DFT results

solid ZrF4 in C2/c, etch reaction ZrF4(s) + 3 CF3COOH(g) → ZrF(CF3COO)3(g) + 3 HF(g) by RPBE//r²SCAN+rVV10 (remark: only r2SCAN+rVV10 has a lab check's verdict) => overall reaction energy per removed atom 1.70 eV